DFT results

[DD-r2SCAN] baddeleyite-type hafnium oxide, complex of a W substitutional on Hf and H in an interstitial position (W_Hf–H_i), net magnetization 2 μB (q = +1), 1 μB (q = 0), metastable geometry for q = +1 (remark: the carrier changes its orbital on the way; one vibration describes it poorly; the host also self-traps holes; such barriers missed their lab check, and real ones can be far lower): classical capture barrier from the configuration-coordinate curves (hole capture at charge 0) = 0.34 eV, Marcus capture barrier (hole capture at charge 0) = 0.13 eV
[HISS] magnesium oxide in Fm-3m, Mg monovacancy (V_Mg), spin state with total moment 4 μB for defect charge +2 and 3 μB for defect charge +1 (remark: the spin is unsure; the carrier changes its orbital on the way; such barriers missed their lab check, and real ones can be far lower): classical capture barrier from the configuration-coordinate curves (hole capture at charge +1) = 0.14 eV, Marcus capture barrier (hole capture at charge +1) = 0.12 eV
[HSE06] rutile titanium dioxide in P42/mnm, Mn substitutional on Ti (Mn_Ti), spin state with total moment 3 μB for defect charge 0 and 4 μB for defect charge -1 (remark: depends on the cell's size; such barriers missed their lab check, and real ones can be far lower): classical capture barrier from the configuration-coordinate curves (electron capture at charge 0) = 0.14 eV, Marcus capture barrier (electron capture at charge 0) = 0.11 eV
[r2SCAN] zinc-blende ZnS, Ge substitutional on Zn (Ge_Zn), spin state with total moment 1 μB for defect charge +1 and 0 μB for defect charge 0 (remark: from an extrapolated curve; such barriers missed their lab check, and real ones can be far lower): classical capture barrier from the configuration-coordinate curves (electron capture at charge +1) = 0.36 eV